DFT results

Compound; Symmetry; System; Theory; Result
β-NaS; P63/mmc; P substituting for S, under +1% of biaxial strain in the (0001) plane, 1 in 16; GGA-PBE; "net spin magnetic moment per cell 1 μ_B; largest local magnetic moment (spin contribution) 0.638 μ_B"
ZrSi2N4; Fd-3m, no. 227; -; PET-OMAD-S (machine-learned potential); formation energy per atom -1.07 eV/atom